Computed values

compound  space group  system  theory  remark  energy of substitution [eV]
Hf2ZrCo3  No. 123  iridium replacing cobalt (Ir(Co)) (14-fold site), 1-in-12 replacement  GGA-PBEsol  -  -1.00
USbBi  P4/nmm  Cd substituting for Bi, 1 in 8  SOGGA11  doubtful: it includes the strain energy of another functional's geometry  0.37
SrPtGa3  I4mm  Zn substituting for Pt, 1 in 5  SevenNet-l3i5 (machine-learned potential)  -  1.41
Ti2SbS  No. 160  arsenic replacing antimony (As(Sb)), 1-in-16 replacement  HSE  -  -0.59
Ti4PdS8  C2/m  Br substituting for S (site 1 of 3), 1 in 16  r²SCAN  -  0.11
ordered Sn0.2Si0.8  No. 15  phosphorus replacing silicon (P(Si)) (site 2 of 4), 1-in-24 replacement  r²SCAN+rVV10  doubtful  0.09
BaCdOSe  No. 186  indium replacing cadmium (In(Cd)), 1-in-8 replacement  AM05  doubtful: it includes the strain energy of another functional's geometry  0.67
Co2Al5  No. 194  arsenic replacing cobalt (As(Co)) (12-fold site), 1-in-8 replacement  LDA  doubtful: it includes the strain energy of another functional's geometry  3.10
Nb5C4N  No. 166  oxygen replacing nitrogen (O(N)), 1-in-4 replacement  GGA-PBEsol  doubtful  -1.51
CsZn4P3  No. 123  barium replacing cesium (Ba(Cs)), 1-in-4 replacement  r²SCAN+SOC  doubtful  -0.67
Pb6STe5  No. 2  gallium replacing lead (Ga(Pb)) (next to 1 S and 5 Te), 1-in-12 replacement  r²SCAN+SOC  doubtful: it includes the strain energy of another functional's geometry  0.61
SnGeSi4  Pm  B substituting for Si (site 4 of 8), 1 in 16  LDA  doubtful: it includes the strain energy of another functional's geometry  0.81
Li3VOF5  No. 1  iron replacing vanadium (Fe(V)), 1-in-4 replacement  r²SCAN  -  4.50
Ti5Co4Pd  P4/mmm  Zn substituting for Co (13-fold site), 1 in 16  r²SCAN  doubtful: the cell isn't fully relaxed  0.59
Zn2InPN4  No. 31  cadmium replacing indium (Cd(In)), 1-in-4 replacement  SOGGA  doubtful: it includes the strain energy of another functional's geometry  1.86
GaAl5Sb6  R3  Cd substituting for Ga, 1 in 4  r²SCAN  doubtful  0.73
ordered Hf0.5Ti0.5O2  No. 30  palladium replacing titanium (Pd(Ti)), 1-in-4 replacement  PET-OMat-S (machine-learned potential)  -  8.48
In4Ga3Sb7  No. 119  aluminum replacing gallium (Al(Ga)) (site 2 of 2), 1-in-6 replacement  r²SCAN  -  -0.07
SiC2N4  No. 224  cadmium replacing silicon (Cd(Si)), 1-in-4 replacement  GGA-PBEsol  doubtful  6.34
K3Au3As2  R-3m  Cd substituting for Au, 1 in 12  r²SCAN  -  0.87
TaRuRhGa  No. 119  germanium replacing gallium (Ge(Ga)), 1-in-8 replacement  BEEF-vdW  doubtful: it includes the strain energy of another functional's geometry  0.50
VNbO4  No. 51  hafnium replacing vanadium (Hf(V)), 1-in-4 replacement  GGA-PBEsol  -  -2.24
Ti4VAl2C3  R3m  Si substituting for C (site 2 of 3), 1 in 12  GGA-PBEsol  -  3.78
titanium monoxide  No. 189  iron replacing titanium (Fe(Ti)) (6-fold site), 1-in-18 replacement  GGA-PBEsol  -  3.84
Sn4S4Se3Te  No. 8  bismuth replacing tin (Bi(Sn)) (site 3 of 3), 1-in-8 replacement  MS0  doubtful: it includes the strain energy of another functional's geometry  1.05
La2Ni2GeSi  P4mm  Ga substituting for Si, 1 in 4  r²SCAN  -  0.40
Pt2NiAl3  P-4m2  Pd substituting for Pt, 1 in 8  r²SCAN+rVV10  doubtful: it includes the strain energy of another functional's geometry  0.90
Mn5Si3-type Zr5Si3  -  gold replacing zirconium (Au(Zr)) (8-fold site), 1-in-20 replacement  r²SCAN  -  1.90
HfV3In2C2  No. 156  molybdenum replacing vanadium (Mo(V)) (site 3 of 3), 1-in-12 replacement  PET-MAD-S 1.6 (machine-learned potential)  -  0.56
SrPtZn  No. 187  mercury replacing zinc (Hg(Zn)), 1-in-8 replacement  PET-OMat-S (machine-learned potential)  -  0.39
ZrSnSe4  No. 82  antimony replacing tin (Sb(Sn)), 1-in-5 replacement  HSE  -  1.25
Sn3Si3CGe5  No. 8  arsenic replacing germanium (As(Ge)) (site 1 of 5), 1-in-15 replacement  HSE  -  0.19